crystal  space group  system  functional  remark  volume per atom [Å³ per atom]
Fe<sub>2</sub>OSe  R-3m  -  SevenNet-l3i5 (machine-learned potential)  not the ground state; doubtful: it relaxed to a cell whose proportions differ from the given one's by over 8%  13
CuO<sub>4</sub>Zn<sub>3</sub>  C2/m  (001)-plane biaxial strain: -0.5%  PET-OMat-S (machine-learned potential)  -  10